Simulation summary

| Compound | Case | Functional | Mean Cu-Ta bond length between added atoms and the substrate [Å] |
|---|---|---|---|
| Ta-adsorbed fcc Cu(110), 1 Ta atom per simulation cell | slab cell with in-plane area A = 108 Å^2 | r2SCAN | 2.64 |